| crystal | symmetry | method | result |
|---|---|---|---|
| ScNaB2O5 | #14 | r2SCAN | density-of-states mass of conduction electrons 15 m₀; effective density of states in the conduction band at room temperature 1.5e+21 cm^-3; CB1–CB2 separation 0.00 eV; effective hole mass 12 m₀; DOS effective mass m*_DOS (holes) 14 m₀; VB effective density of states at room temperature 1.4e+21 cm^-3 |
| NpGdCl6 | #5 | r2SCAN+rVV10 | density-of-states mass of conduction electrons 33 m₀; effective density of states in the conduction band at room temperature 4.8e+21 cm^-3; energy separation to the next conduction band of the same spin 0.05 eV; DOS effective mass m*_DOS (holes) 21 m₀; VB effective density of states at room temperature 2.4e+21 cm^-3; valence-band separation Ev1 − Ev2 within the VBM spin channel 0.11 eV |
| HfRb2O3 | #63 | r2SCAN | density-of-states mass of conduction electrons 0.44 m₀; effective density of states in the conduction band at room temperature 7.3e+18 cm^-3; CB1–CB2 separation 1.29 eV; effective hole mass 2.3 m₀; DOS effective mass m*_DOS (holes) 3.8 m₀; VB effective density of states at room temperature 1.8e+20 cm^-3 |
| Ba6Si2O | P21/c | r2SCAN | density-of-states mass of conduction electrons 0.75 m₀; effective density of states in the conduction band at room temperature 1.6e+19 cm^-3; CB1–CB2 separation 0.05 eV; effective hole mass 1.9 m₀; DOS effective mass m*_DOS (holes) 1.9 m₀; VB effective density of states at room temperature 6.5e+19 cm^-3 |